DFT results

ZnIn2GeN4 [Pc]
functional: r²SCAN
calculated bandgap: 0.82 eV

Ta4N [R-3m]
functional: r²SCAN
magnetic moment: 0.00 μ_B/atom

ZrC2O5 [P-1]
functional: HSE06+D3
average volume per atom: 13.2 Å3/atom

BiSb2Se5 [Pnnm]
functional: r2SCAN+rVV10
crystallographic density D_x: 6.27 g/cm3
energy relative to competing phases: 26 meV per atom
E_coh: 3.00 eV atom⁻¹

Sc2MoN [P2_1/m]
functional: r²SCAN
average volume per atom: 16.0 Å3/atom

Y2CuMnO5 [Pmn2_1]
functional: r2SCAN+U
calculated minimum direct band gap: 1.34 eV

AlTa3N6 [Cmcm]
functional: r²SCAN
enthalpy of formation: -1.23 eV atom⁻¹

AuGaSiO5 [Pnma]
functional: r²SCAN
magnetic moment: 0.00 μ_B/atom

RuCu3Si3 [C2/m]
functional: r²SCAN
average volume per atom: 12.7 Å3/atom

Al5B3C6 [Cm]
functional: r²SCAN
modulus of rigidity (G): 49 GPa
Young's modulus E: 129 GPa

PbZnO3 [R-3]
functional: HSE06
calculated bandgap: 1.39 eV

Rb2CuFeCl6 [Fm-3m], transition: Néel
functional: HSE06 fit to orders
Néel temperature in the mean-field approximation from a fit to HSE06 energies of magnetic configurations: 79 K
θ_CW (HSE06, fit to magnetic configurations): -238 K
HSE06 spin-wave bandwidth from exchange constants fitted to magnetic orderings: 16 meV
HSE06 magnon velocity v_m by the energy-mapping method: 12.2 km s⁻¹

TaMoO [P4/mmm]
functional: r²SCAN
crystallographic density D_x: 12.61 g/cm3
energy relative to competing phases: 739 meV per atom
E_coh: 6.28 eV atom⁻¹
DOS at the Fermi level: 0.59 per eV per atom

Na2CoAlO4 [P2/m]
functional: HSE06
calculated minimum direct band gap: 4.26 eV

1T-niobium ditelluride [P-3m1], no spin
functional: r2SCAN+rVV10
calculated bandgap: 0.00 eV
observed: NbTe2 (phase not stated): band gap = 0 eV (metallic, no gap)

ScMgCu4(100) slab [F-43m]
functional: r²SCAN
surface energy: 1.62 J/m^2

HfMo2Mn [C2]
functional: r²SCAN
crystallographic density D_x: 10.38 g/cm3
energy relative to competing phases: 56 meV per atom
E_coh: 5.29 eV atom⁻¹
DOS at the Fermi level: 0.56 per eV per atom

GdRuO4 [Pca2_1]
functional: HSE06
calculated minimum direct band gap: 2.64 eV
calculated band gap with SOC: 2.55 eV

LaGe3N5 [P2_12_12_1]
functional: r²SCAN
crystallographic density D_x: 5.84 g/cm3
E_coh: 4.96 eV atom⁻¹

Cs5GeO3(NH)(NH2) [P1]
functional: HSE06
calculated bandgap: 3.34 eV

SmTc3B2 [P6/mmm]
functional: r²SCAN
enthalpy of formation: -0.27 eV atom⁻¹

La14Cr14O39 [C2]
functional: r2SCAN+U
magnetic moment: 0.00 μ_B/atom

MoNSeO7 [P2_1/c]
functional: r2SCAN+rVV10
crystallographic density D_x: 3.53 g/cm3
energy relative to competing phases: 24 meV per atom
E_coh: 4.45 eV atom⁻¹

Ca5Fe6O14 [R-3]
functional: r²SCAN
largest site-resolved magnetic moment: 3.54 μB
saturation magnetisation μ_0M_s: 0.00 T
energy advantage of parallel spin alignment over the best alternative arrangement: -175 meV per magnetic atom